| compound | space group | case | observed | theory | remark | result |
|---|---|---|---|---|---|---|
| TiInBr$_6$ | R$\bar{3}$ | - | - | HSE06 | - | ΔE$_f$ -1.1 eV atom⁻¹ |
| Mn$_2$Cd$_5$Ga | Pbam | - | - | BLYP | - | net spin moment 0.8 Bohr magnetons per atom |
| C$_6$H$_{10}$N$_4$O | P$\bar{1}$ | - | - | LDA | - | calculated minimum direct energy gap 3.816 eV |
| Ir$_3$RhAl$_4$ | P2/m | - | - | RPA@r2SCAN | - | ΔE$_f$ -0.8 eV atom⁻¹ |
| MnIrCoAl | P4/nmm | - | - | PBEsol+DMFT | - | highest long-lived on-site d-electron moment in the paramagnetic (PM) phase 3.612 Bohr magnetons; largest instantaneous d-shell magnetic moment 3.770 Bohr magnetons |
| CrRu$_6$Sn | P4/mmm | - | - | PBEsol | - | ΔE$_f$ 0.1 eV atom⁻¹ |
| Bi4STe5 | Cm | +0.75% shear strain between [010] and [001] | - | r2SCAN+D3(BJ) | - | directionally averaged hole effective mass (harmonic mean) 0.186 m_0; strain-induced change in total energy 0.148 meV/atom; shearing stress (τ) 0.190 GPa |
| FeIr$_6$Al | P4/mmm | ++− spin pattern | - | vdW-DF-cx | doubtful | ΔE vs. the FM-start solution -13.61 meV per Fe atom |
| TaPd$_2$Cu | I4/mmm | - | - | r2SCAN | - | atomic volume 15 Å3/atom |
| cotunnite hafnium oxide | Pnma | uniaxially strained by +1% along [010] | unstrained HfO2 (tetragonal, P42/nmc): density 10.01 g/cm³ (theoretical density) | r2SCAN | - | a-axis lattice constant 5.505 Å; unit-cell edge length b 3.333 Å; unit-cell parameter c 6.423 Å; ρ 11.86 g/cm^3; average nearest-neighbor distance 2.126 Å; minimum first-shell distance around Hf 2.124 Å |
| TiGeO$_4$ | I$\bar{4}$ | under biaxial strain of +1.5% in the (001) plane, other dimensions fixed | - | HSE06 | doubtful | average electron effective mass 3.75 m_0 |
| Au1 Ba1 Ge2 Pd1 | I-4m2 | - | - | SevenNet-0 (machine-learned potential) | - | ΔE$_f$ -0.6 eV atom⁻¹ |
| Ag4SrCS | P-6m2 | - | - | HSEsol | - | calculated band gap E$_g$ 0.0 eV |
| Mg$_2$ZnBN$_3$ | P6$_3$/mmc | (0001) biaxial strain, ε = -1.5% | - | PBEsol | - | average electron effective mass 0.22 m_0 |
| In$_4$SiO$_8$ | C2/m | at p = 4 GPa | - | r2SCAN | - | maximum distance from Si to its first-shell neighbors 1.696 Å; ΔV/V$_0$ -5.043 % |
| Ni$_5$Au$_3$In$_4$ | P3m1 | - | - | PET-OMat-S (machine-learned potential) | without LO-TO splitting | highest phonon wavenumber at q = 0 (without LO–TO splitting) 189 1/cm |